Simulation summary

| Formula | Symmetry | Method | Result |
|---|---|---|---|
| rhombohedral NiSc$_7$Cl$_{12}$ | R-3 | r2SCAN | in-plane electron effective mass m*$_{ab}$ 3.4 m0; effective mass of electrons along the crystallographic c axis 1.5 m0 |
| rhombohedral Ca$_3$Ni$_7$Cu$_2$ | R-3m | r2SCAN | Ni 3d orbital occupancy per atom 9.0; E$_F$-referenced center of mass of the occupied Ni 3d partial DOS -1.67 eV; Cu 3d orbital occupancy per atom 9.8; E$_F$-referenced center of mass of the occupied Cu 3d partial DOS -3.12 eV |
| monoclinic CaIrGe | P2$_1$/c | r2SCAN | C$_{abs}$/V of a small sphere in water (400–700 nm) 16 μm²/μm³; C$_{abs}$/V of a small sphere in water (700–1350 nm) 6.5 μm²/μm³ |
| Y8SiP3Te4 | R-3m | r2SCAN+rVV10 | Fermi-level density of states g(E$_F$) in the presence of SOC 0.34 per eV per atom |
| orthorhombic Ag$_2$Au$_4$Ga$_3$ | Cmce | r2SCAN | heat of formation -0.11 eV per atom |
| orthorhombic BaCaAu$_3$ | Cmcm | r2SCAN | imaginary part of the interband dielectric function at 0.5 eV 51; imaginary part of the interband dielectric function at 0.75 eV 29; imaginary part of the interband dielectric function at 1 eV 15; imaginary part of the interband dielectric function at 1.25 eV 17; imaginary part of the interband dielectric function at 1.5 eV 17; imaginary part of the interband dielectric function at 2 eV 10 |
| monoclinic K$_6$CdPb$_8$ | C2/m | r2SCAN | average volume per atom 38.0 Å3/atom |
| rhombohedral Ti$_4$Ni$_3$Rh | R-3m | r2SCAN | reflectance at 450 nm 51 %; reflectance at 550 nm 41 %; reflectance at 633 nm 37 %; reflectance at 650 nm 38 % |
| Cu2AuZn | P4/mmm | r2SCAN | DOS(E$_F$) 0.28 per eV per atom |
| tetragonal Th$_3$Ni$_2$B$_2$C$_3$ | I4/mmm | r2SCAN | C 2p orbital occupancy per atom 3.1; E$_F$-referenced center of mass of the occupied C 2p partial DOS -2.48 eV |
| rhombohedral Sc$_8$P$_3$Te$_4$S | R-3m | r2SCAN | bulk resistivity times mean free path along the axis where the product is largest 56.5 ×10⁻¹⁶ Ω m² |
| Yb2Au | Pnma | r2SCAN | bulk resistivity times mean free path along the axis where the product is largest 32.6 ×10⁻¹⁶ Ω m² |